Calculated properties

Within HSE06, an added C atom (bonded to 1 C at 1.31 Å and 2 Si at 1.83 Å; 7.3 Å into the 4H-SiC from the interface) at interstitial C (charge +1; spin moment 1 μB; 7.3 Å into the 4H-SiC from the interface) in a stack of SiO2/4H-SiC(11-20) interface (remark: one small model of the interface) is found to have an intrinsic-atomic-orbital (IAO) charge of C (ground state) of -0.49 e.